First-principles data

compound  system  functional  result
CH3O(ads) on PhEt/Mo(321) (PhEt coverage 1.2 nm⁻²)  1.67 nm² cell, PhEt: ethylbenzene  rev-vdW-DF2  adsorbate net charge from Bader charge analysis -0.62 e; adsorption-induced work function change -0.11 eV; wavenumber of the stiffest harmonic adsorbate mode 2976 cm^-1
CHCCH(O)CHCCH* on Rh(100)  -  rev-vdW-DF2  adsorbate net charge from Bader charge analysis -1.09 e; adsorbate-induced work function change, one adsorbate per 1.16 nm² -0.63 eV; wavenumber of the stiffest harmonic adsorbate mode 3028 cm^-1
adsorbed O atom on the (211) surface of Ir precovered with 1.6 CF3C(O)CHC(O)CF3 per nm²  1.82 nm² cell, hfac: hexafluoroacetylacetonate  rev-vdW-DF2  adsorbate net charge from Bader charge analysis -0.73 e; adsorption-induced work function change -0.04 eV; wavenumber of the stiffest harmonic adsorbate mode 564 cm^-1
CH2OH adsorbed on Ru(0001) with a precoverage of 2.9 CH2CHCH2 nm⁻²  supercell area of 1.02 nm²  rev-vdW-DF2  adsorbate net charge from Bader charge analysis -0.33 e; adsorption-induced work function change -0.10 eV; wavenumber of the stiffest harmonic adsorbate mode 3402 cm^-1